{"compound": "Ge7C", "space_group": "Amm2", "system": "(001) in-plane biaxial strain of -0.8%", "method": "PBEsol", "volume [Å³ per atom]": 19.7}
{"compound": "Cr2CSn", "space_group": "P6_3/mmc", "method": "PBEsol", "elastic constant C13 [GPa]": 108.4, "elastic constant C33 [GPa]": 293.3, "elastic constant C44 [GPa]": 69.86, "largest spin moment on one atom [μB]": 0.872, "Poisson's ratio (Hill average)": 0.323, "longitudinal speed of sound in a polycrystal [km/s]": 5.744}
{"compound": "LaTaO4", "space_group": "C2/c", "method": "PET-OMAD-S (machine-learned potential)", "mean lattice thermal conductivity at 300 K [W/(m K)]": 2.183, "mean lattice thermal conductivity at 300 K with a single isotope of each element [W/(m K)]": 2.184}
{"compound": "Al3P2Sb", "space_group": "P3m1", "system": "under uniaxial strain of -0.8% in the [11-20] direction", "method": "PBEsol", "remark": "without LO-TO splitting", "top optical phonon [cm⁻¹]": 433}